DFT results

Crystal	Symmetry	System	Functional	Remark	Total mass-weighted distortion ΔQ (0/-1) [amu^½ Å]	max. atomic displacement, 0/-1 [Å]
monoclinic HfO2	P21/c	Al on Hf's site, net spin 1 μB at charge 0 and 0 μB at charge -1	HSE06	the same atoms are lower as another defect	3.38	0.22
β-Si3N4	P63/m	Mn(Si), net magnetization 3 μB (q = 0), 4 μB (q = -1)	HSE06	-	1.20	0.12